Computed values

MnCl₂(101̄4) surface, reaction Mn(OH)* + Cl* → Mn vacancy + MnCl(OH)(g) at a top Mn atom (originally bonded to 5 Cl), simulation cell with a 1.58 nm² cross-section parallel to the surface
functional: rev-vdW-DF2//r2SCAN+rVV10
remark: not checked against measurements
desorption energy of the etch product: 2.72 eV

α-AlF3(01-12) at its sixfold site, reaction Al(NH3)* + 3 F* → Al vacancy + AlF3(NH3)(g) at a top Al atom (originally bonded to 6 F), 1.92 nm² cell
functional: ωB97M-V//r2SCAN+rVV10
remark: not checked against measurements; a state may be metastable
desorption energy of the etch product: 5.54 eV